First-principles data

We ran DFT-PBEsol on WTi3C4 [Amm2] and found that its elastic Debye temperature is 462.6 K.
We ran DFT-PBEsol on Y3Sc2Ga2N7 [R-3m] and found that its elastic Debye temperature is 547.3 K.
When Cs4RbAgO2Te [P4/mmm] is calculated with MACE-MPA-0 (machine-learned potential), the elastic Debye temperature is 135.7 K.
When MgZn2SeTeS [Cm] is calculated with DFT-HSE06, the elastic Debye temperature is 262.8 K.